{"formula": "hydroxylated monoclinic HfO2(-111), with 2.3 terminal OH and 2.3 bridging OH per nm²", "case": "C atom (in C5MoO5; bonded to O and Mo; C-O 1.15 Å, C-Mo 1.97 Å) of the adsorbed product of the step Mo(CO)6 → Mo(CO)5* + CO, coverage 0.76 per nm²", "xc": "HSE06 ΔSCF on r²SCAN+rVV10 geometries", "remark": "not checked against measurements; the product may have lower forms", "core-level C 1s binding-energy shift (relative to C bonded to O and Mo in gaseous hexacarbonylmolybdenum) [eV]": -1.89}
{"formula": "silanol-terminated SiO₂ (α-cristobalite, (101) face) with 4.9 single ≡Si–OH sites per nm²", "case": "C atom (in C9H23Al2O2; bonded to H, O and 2 C; one of 2 alike) of the adsorbed product of the step O-SiMe3* + [AlMe2(OiPr)]2 → O-Al2Me3(OiPr)2* + SiMe4 (earlier: SiMe3(NMe2) binds at O-H and loses NMe2 as HNMe2), surface coverage 0.61 nm⁻²", "xc": "PBEsol ΔSCF on r²SCAN+rVV10 geometries", "remark": "not checked against measurements; the product may have lower forms", "core-level C 1s binding-energy shift (relative to C bonded to H, O and 2 C in gaseous [AlMe2(OiPr)]2) [eV]": -0.25}
{"formula": "(2×2)-O/Ru(0001) (0.25 ML, hcp hollow)", "case": "C atom (bonded to 3 H and Si; C-Si 1.86 Å; one of 2 alike) of intact adsorbed SiMe3(NMe2), surface coverage 0.99 nm⁻²", "xc": "RPBE ΔSCF on r²SCAN+rVV10 geometries", "remark": "not checked against measurements; the hole is probably overscreened in this small cell", "C 1s core-level shift vs. C bound to 3 H and Si in gas-phase DMATMS after adding the work function of the adsorbate-free surface [eV]": -0.16}
{"formula": "hydroxylated (0001) surface of α-Al₂O₃ with a bridging OH density of 15.3 nm⁻²", "case": "C atom (in C2H5Zn; bonded to 3 H and C) of the adsorbed product of the step O-H* + ZnEt2 → O-ZnEt* + C2H6, surface coverage 0.73 nm⁻²", "xc": "r²SCAN ΔSCF on r²SCAN+rVV10 geometries", "remark": "not checked against measurements; the product may have lower forms", "core-level C 1s binding-energy shift (relative to C bonded to 3 H and C in gaseous ZnEt2) [eV]": -1.38, "initial-state part of the C 1s shift (relative to C bonded to 3 H and C in gaseous ZnEt2) [eV]": -0.55, "final-state (screening) part of the C 1s shift (relative to C bonded to 3 H and C in gaseous ZnEt2) [eV]": -0.83}
{"formula": "amorphous InGaZnO₄ surface with OH at an areal density of 6.9 nm⁻²", "case": "C atom (bonded to H, 2 C and Mg; C-C 1.42 Å, C-Mg 2.34 Å; one of 5 alike) of intact adsorbed MgCp2, surface coverage 0.86 nm⁻²", "xc": "r²SCAN ΔSCF on r²SCAN+rVV10 geometries", "remark": "not checked against measurements; one small patch, and a learned potential made the glass; the surface is metastable, as it has a lower form; partly dissociated, with a bond stretched by over 18%; a bond of the surface opens", "chemical shift of the C 1s binding energy against C with H, 2 C and Mg neighbours in magnesocene vapour [eV]": -1.43, "initial-state part of the C 1s shift (relative to C bonded to H, 2 C and Mg in gaseous MgCp2) [eV]": -0.52, "final-state (screening) part of the C 1s shift (relative to C bonded to H, 2 C and Mg in gaseous MgCp2) [eV]": -0.91}
{"formula": "hydroxylated m-ZrO₂(-111) slab with 4.5 bridge-bonded OH per nm² of surface", "case": "C atom (in C6H18N3O3Zr; bonded to 2 H, N and O) of the adsorbed product of the step O-Zr(NMe2)3* + O3 → O-Zr(NMe2)2(NMeCH2-OOOH)* (earlier: Zr(NMe2)4 binds at O-H and loses NMe2 as HNMe2), surface coverage 0.75 nm⁻²", "xc": "HSE06 ΔSCF on r²SCAN+rVV10 geometries", "remark": "not checked against measurements; the product may have lower forms", "C 1s binding energy shift with respect to C bound to 3 H and one N in gas-phase TDMAZr [eV]": 0.90}
{"formula": "Mo(110) with one threefold-site O atom per two top-layer Mo atoms (2×1 periodicity)", "case": "C atom (bonded to 3 H and N; one of 2 alike) of intact adsorbed HNMe2, surface coverage 0.89 nm⁻²", "xc": "RPBE ΔSCF on r²SCAN+rVV10 geometries", "remark": "not checked against measurements", "core-level C 1s binding-energy shift (relative to C bonded to 3 H and N in gaseous HNMe2, after adding the adsorbate-free surface's work function) [eV]": -0.70}
{"formula": "clean (110)-oriented RuAl surface", "case": "C atom (bonded to 3 H and Si; one of 3 alike) of intact adsorbed SiMe3(OH), surface coverage 1.00 nm⁻²", "xc": "PBEsol ΔSCF on r²SCAN+rVV10 geometries", "remark": "not checked against measurements; the hole is probably overscreened in this small cell; a charge-transfer final state, so the main line may lie higher", "core-level C 1s binding-energy shift (relative to C bonded to 3 H and Si in gaseous SiMe3(OH), after adding the adsorbate-free surface's work function) [eV]": 0.07}